{"formula": "bilayer of α-In2Se3 (fourfold side up) on α-In2Se3 (fourfold side down) in AbBcA AcBbA stacking", "case": "at +1% biaxial strain, sites lettered from the bottom, anions in capitals", "xc": "rev-vdW-DF2", "remark": "not checked against measurements; sensitive to the choice of valence shells", "energy relative to AbBcA BaCcB stacking [meV per unit cell]": 116.02, "interlayer spacing between the facing atomic planes [Å]": 3.798}